| Compound | Space group | Method | Remark | Bulk modulus [GPa] |
|---|---|---|---|---|
| AlO (aluminium monoxide) | No. 71 | r2SCAN meta-GGA | - | 111 |
| HfZrTi2S8 | P-1 | rVV10 | - | 41 |
| Cs2ZnSnTe2Se2 | C2 | DFT (PBEsol) | - | 19 |
| Ga3AlLa4O12 | No. 2 | DFT (PBEsol) | - | 175 |
| Pd5PtB4 | C2 | PET-OMAD-S (machine-learned potential) | - | 216 |
| Sb3Te2Se2 | No. 12 | MACE-MPA-0 (machine-learned potential) | - | 16 |
| HfNAt | Pmmn | PET-MAD-S 1.6+D3(BJ) (machine-learned potential) | - | 43 |
| Zn6TaTi2 | No. 191 | PET-MAD-S 1.6 (machine-learned potential) | - | 105 |
| Ga2Ta3Zr | No. 42 | DFT (PBEsol) | - | 179 |
| Al3MnSc3Si2 | No. 189 | DFT (PBEsol) | not the ground state | 109 |
| In3AuBa | No. 107 | DFT (PBEsol) | - | 53 |
| Ta2Ti3Zr3N2 | No. 69 | SevenNet-l3i5 (machine-learned potential) | - | 134 |
| Pb2SeO4F2 | No. 15 | SevenNet-0 (machine-learned potential) | - | 47 |
| AuIrV3Nb3 | No. 146 | HSE06 hybrid DFT | - | 224 |
| MoTaHf2Si2 | No. 31 | PET-OMAD-S (machine-learned potential) | - | 170 |
| Mo2WS5Te | No. 8 | rVV10 | - | 52 |
| Ti3Nb2C4 | C2/m | PET-OMat-S (machine-learned potential) | - | 206 |
| ScYN2 | No. 47 | SevenNet-l3i5 (machine-learned potential) | - | 170 |
| Ru2SbAsS2 | No. 4 | PET-OMAD-S (machine-learned potential) | - | 143 |
| SrZnO2 (strontium zinc oxide) | No. 166 | vdW-DF-cx | - | 73 |
| AuCsTeSe2 | No. 15 | DFT (PBEsol) | - | 17 |
| CuNiSr2P2 | No. 187 | PET-OMat-S (machine-learned potential) | - | 69 |
| In4AsP3S8Se8 | C2 | PET-OMat-S+D3(BJ) (machine-learned potential) | - | 22 |
| CoFeSrSi2 | No. 119 | PET-OMat-S (machine-learned potential) | - | 73 |